## Ba3Co4Ga4 (I-42m)
r²SCAN results
average net Bader charge per Ba atom: 1.11 e
average net Bader charge per Co atom: -0.32 e
average net Bader charge per Ga atom: -0.51 e

## monoclinic TlIn₂CrBr₆ (P2₁/c, #14)
r2SCAN+U+rVV10 results
magnitude of the Cr spin magnetic moment with spin-orbit coupling: 2.93 μB
total spin magnetic moment with spin-orbit coupling: 3.00 μB per formula unit

## tetragonal LaRuGeO (P4/nmm, #129)
r2SCAN+rVV10 results
cell volume per atom: 18.4 Å³ per atom

## tetragonal Sr₂Au₃InSn₄ (P-4m2, #115)
r²SCAN results
calculated density: 8.73 g/cm3